[r2SCAN] AcNiBC [P4/nmm]: V/N = 15.1 A^3/atom